Calculated properties

1. adsorbate-free Ge(001)-(2×1), reaction SiCl4(g) → SiCl3* + Cl* (dissociative adsorption; the two halves go to neighbouring atoms of two dimers in one row) at whichever two nearby dimer atoms give the lowest path (bare Ge and bare Ge), surface cell area 2.56 nm²: HSE06-D3(BJ)//r²SCAN+rVV10 (remark: not checked against measurements) adsorption energy before reaction (negative if bound) -0.62 eV, reaction energy with the separated reactants as the zero of energy, to the product -1.75 eV, best-site reaction energy, separated reactants to product (best of the sites found) -1.99 eV
2. alpha-cristobalite SiO2 (101) surface bearing 4.9 F per square nanometre, ligand transfer F* + HBr → Br* + HF, which hands Br to a top Si atom (originally bonded to 3 O and 1 F), surface unit cell of 1.63 nm²: ωB97M-V//r²SCAN+rVV10 with a CCSD(T) cluster correction (remark: not checked against measurements) adsorption energy before reaction (negative if bound) -0.22 eV, overall reaction energy, separated reactants to separated products 0.61 eV, reaction energy before product desorption, relative to the separated reactants 0.43 eV, reaction energy of the product desorption step 0.18 eV